Simulation summary

Crystal	Case	Theory	Remark	Result
SiH₂Cl₂(ads) → SiHCl₂(ads) + H(ads) over Cl-precovered (7.2 per nm²) Ru/Si-terminated RuSi(110) of the CsCl type	0.97 nm² cell	RPBE//rev-vdW-DF2	the layer rearranges into a higher form than its reference, and a lower one may exist; an adsorbed state may be short-lived; the surface itself rearranges	activation energy of the reverse reaction from the separately adsorbed products 0.15 eV
elementary step CH₃CH₂OH(ad) → CH₃CHOH(ad) + H(ad) on acac-modified Rh(111) (ligand density 1.9 nm⁻²)	1.57 nm² cell, acac: acetylacetonate	RPBE//rev-vdW-DF2	-	activation energy of the reverse reaction from the separately adsorbed products 0.53 eV
Si₂H₆* → 2 SiH₃* at the Si-terminated NiSi₂(111) surface covered beforehand by 1.7 PF₃ per square nanometre	1.15 nm² cell	rev-vdW-DF2	this method missed its lab check on clean surfaces' barriers; an adsorbed state may be short-lived; only an estimate, as no saddle converged	activation energy of the reverse reaction from the separately adsorbed products 1.89 eV
the reaction SiH4* → SiH3* + H* on Mo(321) precovered with 6.3 I per nm²	1.11 nm² cell	optB88-vdW//rev-vdW-DF2	the same calculation in rev-vdW-DF2 missed its lab check on clean surfaces' barriers	activation energy of the reverse reaction from the separately adsorbed products 1.02 eV; energy of the activated complex relative to the reactant in the gas phase -0.83 eV
the reaction SiH3Cl* → SiH3* + Cl* on Si-terminated tetragonal MoSi2(112) precovered with 4.0 N(CH3)2 per nm²	1.24 nm² cell	optB88-vdW//rev-vdW-DF2	the same calculation in rev-vdW-DF2 missed its lab check on clean surfaces' barriers; an adsorbed state may be short-lived; the barrier may be too low, as DFT didn't follow the whole path	activation energy of the reverse reaction from the separately adsorbed products 2.02 eV
CH₄* dissociation to CH₃* and H* on the Al/Co-terminated CoAl(110) surface at a preadsorbed AlCl coverage of 4.4 nm⁻²	0.91 nm² cell	optB88-vdW//rev-vdW-DF2	the same calculation in rev-vdW-DF2 missed its lab check on clean surfaces' barriers	activation energy of the reverse reaction from the separately adsorbed products 0.83 eV; energy of the activated complex relative to the reactant in the gas phase 0.45 eV; transition-state destabilisation relative to the clean surface, both energies referenced to the gas (positive = less stable) -0.11 eV
reaction HCl* → Cl* + H* on Si-terminated PtSi(011) (axes b < a < c) precovered with 6.3 Cl per nm²	1.58 nm² cell	optB88-vdW//rev-vdW-DF2	the same calculation in rev-vdW-DF2 missed its lab check on clean surfaces' barriers; the layer rearranges into a higher form than its reference, and a lower one may exist; the surface itself rearranges	activation energy of the reverse reaction from the separately adsorbed products 0.82 eV
the reaction SiH3CH3* → CH3* + SiH3* on Co/Si-terminated CoSi(100) precovered with 20.5 Co per nm²	1.17 nm² cell	rev-vdW-DF2	this method missed its lab check on clean surfaces' barriers; an adsorbed state may be short-lived; the path may rise further; only an estimate, as no saddle converged; further bonds break past the saddle	activation energy of the reverse reaction from the separately adsorbed products 0.72 eV
HCOOH* → HCO* + OH* on CH₂CHCHCH₂-precovered Ru(0001) (2.0 CH₂CHCHCH₂/nm²)	1.02 nm² cell	r2SCAN+rVV10//rev-vdW-DF2	the same calculation in rev-vdW-DF2 missed its lab check on clean surfaces' barriers; an adsorbed state may be short-lived	activation energy of the reverse reaction from the separately adsorbed products 0.90 eV
Si₃H₈* → SiH₃SiHSiH₃* + H* over Si-terminated Mo₃Si(110) in the presence of 3.0 CO per nm²	1.35 nm² cell	r2SCAN+rVV10//rev-vdW-DF2	the same calculation in rev-vdW-DF2 missed its lab check on clean surfaces' barriers; an adsorbate has partly split	activation energy of the reverse reaction from the separately adsorbed products 0.74 eV
AlH(CH₃)₂* dissociation to Al(CH₃)₂* and H* on the Al/Ni-terminated NiAl(110) surface at a preadsorbed CH₃ coverage of 7.5 nm⁻²	0.94 nm² cell	RPBE//rev-vdW-DF2	the layer rearranges into a higher form than its reference, and a lower one may exist; an adsorbed state may be short-lived; the layer rearranges into a lower form than its reference; the layer has a lower arrangement that the search missed; counts from the reactant's rearranged layer; the top may be too high, as its layer is in a higher form than the reactant's	activation energy of the reverse reaction from the separately adsorbed products 0.50 eV
elementary step NiCl₂(ads) → NiCl(ads) + Cl(ads) on N(CH₃)₂-precovered (3.8 nm⁻²) δ-Ni₂Si(100) with Ni termination, indexed in the b < a < c setting	1.05 nm² cell	rev-vdW-DF2	this method missed its lab check on clean surfaces' barriers; the layer rearranges into a higher form than its reference, and a lower one may exist; the surface itself rearranges	activation energy of the reverse reaction from the separately adsorbed products 0.52 eV
surface reaction HCl(ads) → Cl(ads) + H(ads) on tetragonal WSi₂(112) (Si-terminated, F precoverage 12.1 nm⁻²)	1.24 nm² cell	optB88-vdW//rev-vdW-DF2	the same calculation in rev-vdW-DF2 missed its lab check on clean surfaces' barriers; the surface itself rearranges; the layer rearranges into a higher form than its reference, and a lower one may exist; the layer has a lower arrangement that the search missed; the search may have missed a lower arrangement of the layer; may include a further rebuilding of the surface; the saddle is mainly another motion than the bond's breaking	activation energy of the reverse reaction from the separately adsorbed products 1.81 eV
the reaction HCl* → Cl* + H* on Al-terminated RuAl(100) precovered with 5.6 Cl per nm²	1.07 nm² cell	optB88-vdW//rev-vdW-DF2	the same calculation in rev-vdW-DF2 missed its lab check on clean surfaces' barriers; the search may have missed a lower arrangement of the layer	activation energy of the reverse reaction from the separately adsorbed products 1.45 eV
elementary step H₂O₂* → OOH* + H* on the Ir(111) surface precovered by 2.5 Me-amd nm⁻²	1.61 nm² cell, Me-amd: N,N'-dimethylacetamidinate	rev-vdW-DF2	this method missed its lab check on clean surfaces' barriers; an adsorbed state may be short-lived	activation energy of the reverse reaction from the separately adsorbed products 0.54 eV
reaction SiH₃CH₃* → CH₃* + SiH₃* on the Ni/Si termination of NiSi(111) precovered by Cp at 1.9 per nm²	1.54 nm² cell	r2SCAN+rVV10//rev-vdW-DF2	the same calculation in rev-vdW-DF2 missed its lab check on clean surfaces' barriers; only an estimate, as no saddle converged	activation energy of the reverse reaction from the separately adsorbed products 2.18 eV; energy of the activated complex relative to the reactant in the gas phase 0.46 eV